Rb2ZnCl2Br2 (space group I4/mmm) / HSE06 hybrid DFT / E_f -1.64 eV per atom
Al₃InP₂SbAs (space group Amm2) / HSE06 hybrid DFT / E_f -0.44 eV per atom
Rh₉NbTa₂ (space group P3̄m1) / HSE06 hybrid DFT / E_f -0.78 eV per atom
CaTaVO6 (space group Cm) / DFT (PBEsol) / E_f -2.79 eV per atom
ZnTiGe (space group P6̄m2) / DFT (PBEsol) / E_f -0.27 eV per atom
Ta₂Ca₂BaO₈ (space group R3m) / r2SCAN+D3(BJ) (remark: doubtful: it includes the strain energy of another functional's geometry) / E_f -3.16 eV per atom
ScInGa2N4 (space group C2/m) / r2SCAN meta-GGA / E_f -0.56 eV per atom
IrNaRb₂O₆ (space group Fm3̄m) / vdW-DF-cx / E_f -1.29 eV per atom